Calculated properties

TASK on r2SCAN geometries run on bulk GaP (F-43m) in which Cd substitutes for 6.25% of the Ga (N_Cd = 1.5×10²¹ cm⁻³), periodic array of neutral dopants, at the undoped r2SCAN lattice, no spin-orbit coupling (remark: not checked against measurements) finished: energy of the conduction valley at L relative to the band edge (undoped host) = 0.239 eV, change on doping in the energy of the conduction valley at L relative to the band edge = -0.078 eV, energy of the conduction valley at Γ relative to the band edge (undoped host) = 0.808 eV, change on doping in the energy of the conduction valley at Γ relative to the band edge = -0.043 eV
r2SCAN run on ZnTe (F-43m) with Sb on 6.25% of the Te sites (1.1×10²¹ cm⁻³), periodic array of neutral dopants, at the undoped r2SCAN+rVV10 lattice, no spin-orbit coupling (remark: not checked against measurements) finished: energy of the conduction valley at L relative to the band edge (undoped host) = 0.355 eV, change on doping in the energy of the conduction valley at L relative to the band edge = -0.029 eV
LAK on r2SCAN geometries run on ZnTe:Li (F-43m, N_Li = 2.8×10²⁰ cm⁻³, 1.56% of Zn sites), periodic array of neutral dopants, at the undoped r2SCAN+rVV10 lattice, no spin-orbit coupling (remark: not checked against measurements) finished: energy of the conduction valley at L relative to the band edge (undoped host) = 0.255 eV, change on doping in the energy of the conduction valley at L relative to the band edge = -0.003 eV
r2SCAN run on AlSb (F-43m) with Ge on 1.56% of the Al sites (2.7×10²⁰ cm⁻³), periodic array of neutral dopants, at the undoped r2SCAN+rVV10 lattice, no spin-orbit coupling (remark: not checked against measurements) finished: energy of the conduction valley at L relative to the band edge (undoped host) = 0.229 eV, change on doping in the energy of the conduction valley at L relative to the band edge = 0.001 eV, energy of the conduction valley at Γ relative to the band edge (undoped host) = 0.626 eV, change on doping in the energy of the conduction valley at Γ relative to the band edge = -0.005 eV
r2SCAN run on SiGe:O (F-43m, N_O = 3.7×10²⁰ cm⁻³, 1.56% of Ge sites), ordered alloy, periodic array of neutral dopants, at the undoped r2SCAN lattice, site symmetry mm2, no spin-orbit coupling (remark: not checked against measurements) finished: energy of the conduction valley at L relative to the band edge (undoped host) = 0.421 eV, change on doping in the energy of the conduction valley at L relative to the band edge = 0.023 eV
r2SCAN run on AlSb:Mg (F-43m, N_Mg = 2.7×10²⁰ cm⁻³, 1.56% of Al sites), periodic array of neutral dopants, at the undoped r2SCAN+rVV10 lattice, no spin-orbit coupling (remark: not checked against measurements) finished: energy of the conduction valley at L relative to the band edge (undoped host) = 0.229 eV, change on doping in the energy of the conduction valley at L relative to the band edge = -0.001 eV, energy of the conduction valley at Γ relative to the band edge (undoped host) = 0.626 eV, change on doping in the energy of the conduction valley at Γ relative to the band edge = -0.012 eV
r2SCAN run on GaAs (F-43m) with B on 3.12% of the Ga sites (6.9×10²⁰ cm⁻³), periodic array of neutral dopants, at the undoped r2SCAN lattice, no spin-orbit coupling (remark: not checked against measurements) finished: energy of the conduction valley at L relative to the band edge (undoped host) = 0.409 eV, change on doping in the energy of the conduction valley at L relative to the band edge = 0.052 eV